compound	symmetry	case	theory	remark	isotropic ²⁷Al HFCC [MHz]	²⁷Al dipolar hyperfine coupling b (A_∥ = a_iso + 2b) [MHz]
α-Al2O3	R-3c	C_O-V_O pair, charge -1, spin 1/2, about C1 symmetry, nucleus: Al with 5 O at 1.89 to 2.08 Å and 1 C at 1.91 Å, 5.68 Å from the atom with the most spin	PBEsol on HSE06 geometries	the isotropic part lacks core polarization	116	5.52